* INT2 for cleavage of the W-O bond of the WO₃ model cluster WO₂(OH)-OWO₂OH by F⁻ in aqueous solution, 4 further explicit waters, etchant at 1 mol/L, a path on which the metal first binds the new group; at this point: with the bond whole and a new group other than water on the metal: ωB97M-V/SMD//B3LYP-D4 Wiberg bond order between the central W and the leaving O 0.34, q_IAO(central W) 2.10 e, partial charge on the leaving oxygen from intrinsic atomic orbital analysis -0.88 e, Wiberg index of the W–F bond just formed 0.55
* first intermediate in the aqueous cleavage of the W-O bond of WO2(OH)-OWO2OH (a cluster model of WO3) by two HF, 3 further explicit waters, etchant at 1 mol/L, its parts already together, a path on which the metal first binds the new group; at this point: with the bond whole and a new group other than water on the metal: ωB97M-V/SMD//B3LYP-D4 Wiberg bond order between the central W and the leaving O 0.89